Calculated properties

| Compound | Space group | Case | Theory | Result |
|---|---|---|---|---|
| YPd₄Cu₂Si | R3̄m | (0001) in-plane biaxial strain of +1.5%, no out-of-plane cell relaxation | DFT-LDA | mean density of states in a window of roughly ±0.2 eV centred on EF 0.479 states/eV per atom |
| TaIr | P4/nmm | - | rSCAN | mean density of states in a window of roughly ±0.2 eV centred on EF 0.828 states/eV per atom; average Fermi velocity 4.327 10⁵ m/s |